| Formula | System | Method | Remark | Result |
|---|---|---|---|---|
| B-doped wurtzite GaN with B on 8.33% of cation sites | (0001) film at 0% biaxial strain, one quasi-random Ga44B4N48 cell | r²SCAN | not checked against measurements | lattice constant a 3.132 Å; lattice constant c 5.103 Å |
| ZrO2 in the polar orthorhombic Pca2_1 phase | (101) film at +2% biaxial strain | LDA | not checked against measurements | lattice constant a 5.219 Å; lattice constant b 5.117 Å; lattice constant c 5.041 Å |